[r2SCAN meta-GGA] YSc₂Pd₄Ga in No. 166: interband ε_2 at 3 eV = 8.2, interband ε_2 at 5 eV = 12
[r2SCAN+rVV10] AuAsTe4 in C2/m: interband ε_2 at 3 eV = 6.0, interband ε_2 at 5 eV = 2.3
[r2SCAN meta-GGA] AgZn₇Al₄ in No. 164: interband ε_2 at 3 eV = 13, interband ε_2 at 5 eV = 1.8
[r2SCAN meta-GGA] La₂Ni₃Ru in No. 166: interband ε_2 at 3 eV = 20, interband ε_2 at 5 eV = 9.1
[r2SCAN meta-GGA] BaNi₂Bi₂ in No. 12: interband ε_2 at 3 eV = 9.4, interband ε_2 at 5 eV = 8.8
[r2SCAN meta-GGA] Mn₄GaGeC₂ in No. 187: interband ε_2 at 0.5 eV = 44, interband ε_2 at 0.75 eV = 36, interband ε_2 at 1 eV = 31, interband ε_2 at 1.25 eV = 26, interband ε_2 at 1.5 eV = 27, interband ε_2 at 2 eV = 25
[r2SCAN meta-GGA] RuPdGa₂ in No. 123: interband ε_2 at 3 eV = 12, interband ε_2 at 5 eV = 7.1
[r2SCAN meta-GGA] Pd₉Bi₂Te in No. 123: interband ε_2 at 3 eV = 12, interband ε_2 at 5 eV = 7.2
[r2SCAN+rVV10] Y4SnTe3 in Cmmm: interband ε_2 at 0.5 eV = 6.2, interband ε_2 at 0.75 eV = 4.8, interband ε_2 at 1 eV = 3.1, interband ε_2 at 1.25 eV = 4.1, interband ε_2 at 1.5 eV = 5.1, interband ε_2 at 2 eV = 8.2
[r2SCAN meta-GGA] YSc2HfP4 in P2/m: interband ε_2 at 3 eV = 12, interband ε_2 at 5 eV = 9.1
[r2SCAN meta-GGA] La3Mg7In2 in R-3m: interband ε_2 at 3 eV = 9.4, interband ε_2 at 5 eV = 4.4
[r2SCAN meta-GGA] Sc₄Rh₂InGa in No. 166: interband ε_2 at 3 eV = 13, interband ε_2 at 5 eV = 10
[r2SCAN+rVV10] MgSb₂ in No. 71: interband ε_2 at 3 eV = 16, interband ε_2 at 5 eV = 5.7
[r2SCAN meta-GGA] K₄MgCdSn₂ in No. 187: interband ε_2 at 0.5 eV = 5.6, interband ε_2 at 0.75 eV = 5.7, interband ε_2 at 1 eV = 13, interband ε_2 at 1.25 eV = 13, interband ε_2 at 1.5 eV = 10, interband ε_2 at 2 eV = 18
[r2SCAN meta-GGA] Y₂MnRuSi₂ in No. 115: interband ε_2 at 0.5 eV = 31, interband ε_2 at 0.75 eV = 26, interband ε_2 at 1 eV = 25, interband ε_2 at 1.25 eV = 26, interband ε_2 at 1.5 eV = 24, interband ε_2 at 2 eV = 16
[r2SCAN meta-GGA] MgNi₂Al₉ in No. 141: interband ε_2 at 0.5 eV = 145, interband ε_2 at 0.75 eV = 117, interband ε_2 at 1 eV = 83, interband ε_2 at 1.25 eV = 62, interband ε_2 at 1.5 eV = 52, interband ε_2 at 2 eV = 34
[r2SCAN meta-GGA] Sr₂Ag₄ZnAl₃ in No. 115: interband ε_2 at 0.5 eV = 75, interband ε_2 at 0.75 eV = 45, interband ε_2 at 1 eV = 31, interband ε_2 at 1.25 eV = 27, interband ε_2 at 1.5 eV = 18, interband ε_2 at 2 eV = 13
[r2SCAN meta-GGA] YFePt6 in P4/mmm: interband ε_2 at 3 eV = 19, interband ε_2 at 5 eV = 8.5
[r2SCAN meta-GGA] NiBi in No. 63: interband ε_2 at 3 eV = 20, interband ε_2 at 5 eV = 8.0
[r2SCAN+rVV10] Ba₂Pd₆BiSb in No. 12: interband ε_2 at 0.5 eV = 38, interband ε_2 at 0.75 eV = 25, interband ε_2 at 1 eV = 18, interband ε_2 at 1.25 eV = 20, interband ε_2 at 1.5 eV = 21, interband ε_2 at 2 eV = 15
[r2SCAN meta-GGA] Sc6Ga2CN in Fm-3m: interband ε_2 at 0.5 eV = 0.00, interband ε_2 at 0.75 eV = 0.27, interband ε_2 at 1 eV = 7.3, interband ε_2 at 1.25 eV = 13, interband ε_2 at 1.5 eV = 18, interband ε_2 at 2 eV = 23
[r2SCAN meta-GGA] CoPd in No. 166: interband ε_2 at 0.5 eV = 42, interband ε_2 at 0.75 eV = 39, interband ε_2 at 1 eV = 38, interband ε_2 at 1.25 eV = 40, interband ε_2 at 1.5 eV = 30, interband ε_2 at 2 eV = 22
[r2SCAN meta-GGA] MgPdIn in No. 107: interband ε_2 at 0.5 eV = 9.7, interband ε_2 at 0.75 eV = 13, interband ε_2 at 1 eV = 32, interband ε_2 at 1.25 eV = 27, interband ε_2 at 1.5 eV = 17, interband ε_2 at 2 eV = 17
[r2SCAN meta-GGA] Ca₄Zn in No. 139: interband ε_2 at 3 eV = 2.8, interband ε_2 at 5 eV = 2.9
[r2SCAN meta-GGA] AlZr4N3 in P63/mmc: interband ε_2 at 0.5 eV = 47, interband ε_2 at 0.75 eV = 48, interband ε_2 at 1 eV = 62, interband ε_2 at 1.25 eV = 36, interband ε_2 at 1.5 eV = 32, interband ε_2 at 2 eV = 28
[r2SCAN meta-GGA] Ni₄GaGe in No. 26: interband ε_2 at 0.5 eV = 75, interband ε_2 at 0.75 eV = 77, interband ε_2 at 1 eV = 48, interband ε_2 at 1.25 eV = 31, interband ε_2 at 1.5 eV = 26, interband ε_2 at 2 eV = 16
[r2SCAN meta-GGA] YRuIrP₂ in No. 119: interband ε_2 at 0.5 eV = 17, interband ε_2 at 0.75 eV = 20, interband ε_2 at 1 eV = 23, interband ε_2 at 1.25 eV = 24, interband ε_2 at 1.5 eV = 27, interband ε_2 at 2 eV = 17
[r2SCAN meta-GGA] Nb2CuP in P21/m: interband ε_2 at 0.5 eV = 75, interband ε_2 at 0.75 eV = 50, interband ε_2 at 1 eV = 37, interband ε_2 at 1.25 eV = 31, interband ε_2 at 1.5 eV = 27, interband ε_2 at 2 eV = 23
[r2SCAN meta-GGA] HoB12 in Fm-3m: interband ε_2 at 3 eV = 9.2, interband ε_2 at 5 eV = 6.8
[r2SCAN meta-GGA] WMo₂ in No. 164: interband ε_2 at 3 eV = 24, interband ε_2 at 5 eV = 29
[r2SCAN meta-GGA] Ca₃Ni₄In₇ in No. 12: interband ε_2 at 3 eV = 9.5, interband ε_2 at 5 eV = 5.6
[r2SCAN meta-GGA] Y₂AgSi₃ in No. 69: interband ε_2 at 0.5 eV = 64, interband ε_2 at 0.75 eV = 22, interband ε_2 at 1 eV = 16, interband ε_2 at 1.25 eV = 21, interband ε_2 at 1.5 eV = 20, interband ε_2 at 2 eV = 21